Simulation summary

Compound & Space group & Case & Functional & Remark & Result \\
\hline
monoclinic Ga$_2$TeS$_2$ & Cc & antisite Te on the S sublattice (TeS), site 4a at 0.03 0.41 0.11 & r²SCAN+rVV10 with HSE06 band edges & - & unpaired electrons (charge +1) 1; unpaired electrons (charge 0) 0.00; unpaired electrons (charge -2) 0.00 \\
Al4TiO8 & C2/m & Nb on Ti's site & r²SCAN with HSE06 band edges & further charges may be stable & emission width at 300 K (hole capture at charge 0) 0.61 eV \\
cubic Zr$_6$Ru$_7$Al$_{16}$ (1 0 0) surface & Fm$\bar{3}$m & top layer 4 Al, then 4 Al and Zr & DFT-r2SCAN & - & work function 3.73 eV \\
orthorhombic La$_4$NiSi$_3$ (0 0 1) surface & Pmm2 & top layer La, then Ni and, on the other side, top layer La, then Si, Si, La and La & DFT-r2SCAN & - & mean surface energy 0.60 J/m²; mean tensile surface stress averaged over directions 1.3 N/m \\
trigonal AlGeO$_3$ & P$\bar{3}$1m & F-for-O substitution (FO) & DFT-HSE06 & further charges may be stable & transition level above valence band (+1/-1) 3.40 eV; transition level below conduction band (+1/-1) 1.64 eV \\
sinoite (disilicon dinitride oxide) & - & Al–F complex (AlSi–FO) & DFT-r2SCAN & - & binding energy (positive if they attract) (Al_Si(-1) + F_O(+1) → Al_Si–F_O(0)) 1.55 eV; binding energy (positive if they attract) (Al_Si(-1) + F_O(-1) → Al_Si–F_O(-2)) -0.45 eV \\
rhombohedral K$_4$BeP$_2$ & R$\bar{3}$m & Cu-for-Be substitution (CuBe) & DFT-HSE06 & further charges may be stable & transition level above valence band (+1/0) 0.01 eV; transition level below conduction band (+1/0) 1.88 eV; transition level above valence band (0/-1) 1.11 eV; transition level below conduction band (0/-1) 0.78 eV \\
hexagonal Sc$_2$ZrO (10$\bar{1}$1) surface & P6$_3$/mmc & top layer Zr, then Sc and O & DFT-r2SCAN & - & work function 3.45 eV \\
monoclinic strontium metaphosphate (SrP$_2$O$_6$) & P2$_1$/c & (0 1 0)-oriented surface, top layer O, then PO, O, O and P & DFT-r2SCAN & - & filled surface states above valence top 1.72 eV; tensile surface stress averaged over directions 0.1 N/m \\
Sr2FeSbO6 & I4/m & (100) surface, ending in 2 O over Sr2FeSbO2, from the bulk band edges & r²SCAN+U & - & ionization potential 6.57 eV \\
hexagonal Cs$_3$Cr$_2$Cl$_9$ (10$\bar{1}$0) surface & P6$_3$/mmc & top layer a half-occupied layer of Cs, then Cl, from the bulk band edges & r²SCAN+U+rVV10 & - & ionization potential 6.46 eV \\
rhombohedral Bi$_2$ZnZrO$_6$ & R3 & Al-for-Zn substitution (AlZn) & r²SCAN with HSE06 band edges & - & unpaired electrons (charge +1) 0.00; unpaired electrons (charge 0) 1; unpaired electrons (charge -1) 0.00 \\